Compound	Symmetry	Case	Functional	Kinetic energy distribution (KED) fraction for the Li atom in the defect	Squared amplitude of the normalised mass-weighted eigenvector on one N atom at a distance of 1.69 Å from the defect B	Squared amplitude of the normalised mass-weighted eigenvector on one N atom at a distance of 1.67 Å from the defect B	Squared amplitude of the normalised mass-weighted eigenvector on one N atom at a distance of 1.58 Å from the defect B	Kinetic energy fraction of the mode localized on the larger contributor of the 2 Ga neighbors at 2.25 Å from the defect Li	Fraction of the mode's kinetic energy on a Ga atom 2.25 Å from the defect's Li atom (smaller fraction of 2 such atoms)
wurtzite GaN	P63mc	B on Ga's site next to interstitial Li, charge +1, Cs symmetry, local vibrational mode: the 5th highest of 9, in a phonon gap	DFT (r2SCAN)	0.28	0.22	0.17	0.15	0.03	0.02